LDA run on Nb2W (No. 164) finished: density of states within about 0.4 eV of the Fermi level = 0.967 states/eV per atom
SevenNet-l3i5 (machine-learned potential) run on GaAuBi2 (No. 160) finished: volume = 32.8 Å³/atom